First-principles data

A Ga atom (neighbours O at 1.88, 1.92, 1.98, 2.03 and 2.04 Å; nearest metal Zn at 3.06 Å; 5.62 Å from the defect) at an O vacancy with one H 2.5 Å away (charge 0; as H on metal; the missing O was bonded to 2 In and 2 Zn; the metals nearest to the vacant site are In at 2.3 Å, Zn at 2.4 Å, Zn at 2.4 Å, In at 2.8 Å and Zn at 2.9 Å) in amorphous InGaZnO4 (a-InGaZnO4) was studied in HSE06 on r2SCAN geometries (remark: a learned potential made the glass; it may ionize in a larger cell; this form is never the stable one in HSE06), where its s-orbital spin population in the atom's PAW sphere equals 0.008 electrons, its atomic p spin population (PAW sphere) equals 0.004 electrons and its l = 2 spin population in the atom's PAW augmentation sphere equals 0.001 electrons.